ωB97M-V/SMD//B3LYP-D4 with no outer waters run on monoanion [NiCl4(H2O)2]⁻ in water solution, octahedral coordination, spin doublet finished: intrinsic atomic orbital charge on Ni = 1.28 e, mean intrinsic atomic orbital charge per Cl ligand = -0.60 e, mean intrinsic atomic orbital charge per water ligand = 0.07 e, intrinsic atomic orbital charge on the most positive H = 0.420 e, spin population on Ni = 1.19